Computed values

r²SCAN-D4//ωB97X-D3(BJ) run on gas-phase ion-pair dissociation e⁻ + TaF5(NH3) → TaF4(NH3)⁺ + F⁻ + e⁻ (remark: not checked against measurements) finished: 0 K thermochemical threshold energy = 9.46 eV
CCSD(T)//ωB97X-D3(BJ) run on gas-phase DEA reaction HfF(NH3) + e⁻ → Hf(NH3) + F⁻ (remark: not checked against measurements) finished: 0 K thermochemical threshold energy = 3.88 eV
r²SCAN-D4//ωB97X-D3(BJ) run on gas-phase dissociative electron attachment e⁻ + In(C5Me5)Me2 → InMe2 + C5Me5⁻ (remark: not checked against measurements) finished: 0 K thermochemical threshold energy = 0.92 eV
r²SCAN-D4//ωB97X-D3(BJ) run on gas-phase ion-pair formation e⁻ + NbCl4(NHMe) → NbCl4⁻ + NHMe⁺ (rearranged) + e⁻ (remark: not checked against measurements) finished: 0 K thermochemical threshold energy = 6.38 eV
CCSD(T)//ωB97X-D3(BJ) run on reaction GeH2FCl(g) + e⁻ → GeH2Cl⁺(g) + F(g) + 2e⁻ (remark: not checked against measurements) finished: 0 K thermochemical threshold energy = 13.41 eV
ωB97M-V//ωB97X-D3(BJ) run on gas-phase dissociative electron attachment e⁻ + Ru(allyl)Br → Ru(allyl)⁻ + Br (remark: not checked against measurements; a ground state's spin is unsure; spin-contaminated; lacks the spin-orbit correction) finished: 0 K thermochemical threshold energy = 3.35 eV
CCSD(T)//ωB97X-D3(BJ) run on the gas-phase dissociative electron attachment e⁻ + IrCl3 → IrCl2⁻ + Cl (remark: not checked against measurements) finished: 0 K thermochemical threshold energy = -0.67 eV
r²SCAN-D4//ωB97X-D3(BJ) run on gas-phase ion-pair formation e⁻ + GaH(NEtMe) → GaH⁻ + NEtMe⁺ (rearranged) + e⁻ (remark: not checked against measurements) finished: 0 K thermochemical threshold energy = 6.75 eV